DFT results

Crystal	Symmetry	Theory	Cohesive energy correction ΔE_coh from AFQMC [eV atom⁻¹]
KNa2Sb	Fm-3m	AFQMC on cohesion (against r2SCAN)	0.05
periclase (MgO)	-	AFQMC on cohesion (against r2SCAN)	-0.07
tetragonal gamma-LiAlO2	-	AFQMC on cohesion (against r2SCAN)	0.02
Rb2LiAlH6	P-3m1	AFQMC on cohesion (against r2SCAN)	0.02
anti-Ruddlesden-Popper Ca4Sb2O	No. 139	AFQMC on cohesion (against r2SCAN+rVV10)	-0.32
CaB2C2	No. 140	AFQMC on cohesion (against r2SCAN)	-0.22
zinc-blende BeTe	-	AFQMC on cohesion (against r2SCAN)	0.00
Be11SiB2C4	No. 115	AFQMC on cohesion (against r2SCAN+rVV10)	-0.37
cristobalite-like GeSe2	No. 122	AFQMC on cohesion (against r2SCAN+rVV10)	-0.07
CsICl2	No. 166	AFQMC on cohesion (against r2SCAN+rVV10)	-0.06
LiBO2	Cmc21	AFQMC on cohesion (against r2SCAN)	-0.02
Sr2NI	No. 166	AFQMC on cohesion (against r2SCAN+rVV10)	-0.20